Computed values

formula  symmetry  theory  energy separation ΔE to the next valence band [eV]
As1 Be1 K1  P-6m2, hexagonal  r²SCAN  0.00
Cr1 N5 Sr5  C2/m, monoclinic  r²SCAN  0.74
AgNbO3  Cmcm  r²SCAN  0.00
Dy1 La2 Te6 Tl3  C2/m, monoclinic  r²SCAN+rVV10  0.85